First-principles data

Calculations on neutral V_Sb in YSb₃Se₆ (P2₁/m) (Sb-rich) with r²SCAN+rVV10 yield a formation energy of 1.6 eV. With hybrid DFT (HSE06), we obtain for Mn3Si2Se6 (P-31c) a theoretical band gap of 2.1 eV.